According to vdW-DF-cx, LiIn₂SbS₂ (No. 119) (lattice parameters set to LiIn₂AsS₂ values) has an average DOS within approximately ±0.2 eV of the Fermi level of 0.099 states/eV per atom.
At the PBEsol+SOC level, SrNbIr₂Al (No. 119) shows an average DOS within approximately ±0.2 eV of the Fermi level of 0.860 states/eV per atom.